- SrAs (strontium arsenide) [P-6m2, #187]: HSE06 computed widest gap in the density of states around EF 0.625 eV, computed energy separation between the highest filled and lowest empty states 0.625 eV
- Na2ZrGe2O7 [P-1], S substituting for O (site 4 of 7), 1 in 14: evGW0@r²SCAN computed widest gap in the density of states around EF 6.164 eV, computed energy separation between the highest filled and lowest empty states 6.164 eV